| Compound | Symmetry | Functional | Atomic volume [Å3/atom] |
|---|---|---|---|
| Mg2O2PSc | I4/mmm, no. 139 | SevenNet-l3i5 (machine-learned potential) | 13.7 |